Within DD-PBE0 on HSE06 geometries, a N monovacancy in GaN (charge 0, spin 1/2, about Cs symmetry, nucleus: Ga with 3 N at 1.95 to 2.00 Å, 3.16 Å from the atom with the most spin, mean of 2 alike) is found to have an e²qQ/h for ⁶⁹Ga of 25.2 MHz and a Voronoi atomic spin population ρ of 0.143 electrons.